Computed values

1. IrCrTa2 in P4/mmm, no. 123: HSEsol volume 14.9 A^3/atom
2. Au3RhMn4 in I4/mmm, no. 139: SevenNet-0 (machine-learned potential) (remark: not the ground state) bulk modulus B 124 GPa